First-principles data

At the r2SCAN level, TlBF4 (thallium(I) tetrafluoroborate) (space group #62) shows a density of 5.24 g/cm³, an energy above competing phases of -147 meV/atom and a cohesive energy of 4.80 eV/atom.
At the r2SCAN level, GdBeSi (space group P-6m2) shows a density of 5.98 g/cm³, an energy above competing phases of -63 meV/atom, a cohesive energy of 4.82 eV/atom and a states at Fermi level of 0.48 per eV per atom.
According to r2SCAN, TiP2Se3S3 (space group P-3) has a density of 3.19 g/cm³, an energy above competing phases of 14 meV/atom and a cohesive energy of 3.70 eV/atom.
According to LDA, Ba3Sn8 (space group P-3m1) has a density of 5.89 g/cm³ and a states at Fermi level of 0.45 per eV per atom.
According to r2SCAN+U+rVV10, MnPO4·6H2O (space group #1) has a density of 2.29 g/cm³ and an energy above competing phases of 35 meV/atom.
According to r2SCAN+U, GdNaO6Ti2 (space group #31) has a density of 5.55 g/cm³ and an energy above competing phases of -4 meV/atom.
According to r2SCAN, FeV3Zr2 (space group #194) has a density of 6.66 g/cm³, an energy above competing phases of 7 meV/atom, a cohesive energy of 5.06 eV/atom and a states at Fermi level of 0.81 per eV per atom.
According to PBE, cubic F6FeZr has a density of 3.13 g/cm³, an energy above competing phases of -17 meV/atom and a cohesive energy of 5.32 eV/atom.
According to PBEsol, BC3N3Sr2 (space group #8) has a density of 2.99 g/cm³.
According to PBE, BLaS3 (space group #33) has a density of 3.81 g/cm³, an energy above competing phases of -26 meV/atom and a cohesive energy of 5.28 eV/atom.
According to PBE, MgAg4Ga4 (space group R3c) has a density of 7.36 g/cm³, a cohesive energy of 2.48 eV/atom and a states at Fermi level of 0.37 per eV per atom.
According to r2SCAN, Ca5IrZn4 (space group #2) has a density of 4.31 g/cm³, a cohesive energy of 2.66 eV/atom and a states at Fermi level of 0.68 per eV per atom.
According to r2SCAN, La2LiO6Ta (space group #87) has a density of 7.43 g/cm³, an energy above competing phases of 35 meV/atom and a cohesive energy of 6.81 eV/atom.
At the PBE level, BaPtTe (space group #186) shows a density of 7.93 g/cm³, an energy above competing phases of 181 meV/atom, a cohesive energy of 4.31 eV/atom and a states at Fermi level of 0.05 per eV per atom.
According to r2SCAN+rVV10, TlAgCdSe2 (space group Pnma) has a density of 7.60 g/cm³, an energy above competing phases of 33 meV/atom and a cohesive energy of 2.89 eV/atom.
At the r2SCAN+rVV10 level, HfHgSe2 (space group #166) shows a density of 8.33 g/cm³, an energy above competing phases of 45 meV/atom and a cohesive energy of 4.32 eV/atom.
According to r2SCAN, NdRh2Si2 (space group #139) has a density of 7.95 g/cm³, an energy above competing phases of -88 meV/atom and a states at Fermi level of 0.49 per eV per atom.
At the r2SCAN level, ReMnB (space group P6222) shows a density of 12.84 g/cm³, an energy above competing phases of -12 meV/atom, a cohesive energy of 5.98 eV/atom and a states at Fermi level of 0.33 per eV per atom.
According to r2SCAN, Mg5PbBi2 (space group R3m) has a density of 5.49 g/cm³, an energy above competing phases of 56 meV/atom, a cohesive energy of 2.20 eV/atom and a states at Fermi level of 0.06 per eV per atom.
At the r2SCAN level, As2LiRh4Sb (space group #123) shows a density of 8.27 g/cm³, an energy above competing phases of 53 meV/atom, a cohesive energy of 4.49 eV/atom and a states at Fermi level of 0.22 per eV per atom.
According to r2SCAN, LiO4ScSn (space group #74) has a density of 4.54 g/cm³, an energy above competing phases of 58 meV/atom and a cohesive energy of 5.49 eV/atom.
Measurements on BP (F-43m) find a density of 2.9 g/cm³ (cubic, 298 K) and a cohesive energy of 5.04 eV per atom (heats of formation). According to PBE, zinc-blende boron phosphide (space group #216) has a density of 2.95 g/cm³, an energy above competing phases of -256 meV/atom and a cohesive energy of 5.29 eV/atom.
At the PBE level, Na3NbSe4 (space group R3c) shows a density of 3.71 g/cm³, an energy above competing phases of -36 meV/atom and a cohesive energy of 3.56 eV/atom.
At the PBE level, AlF2HO (space group #98) shows a density of 2.23 g/cm³, an energy above competing phases of 10 meV/atom and a cohesive energy of 4.91 eV/atom.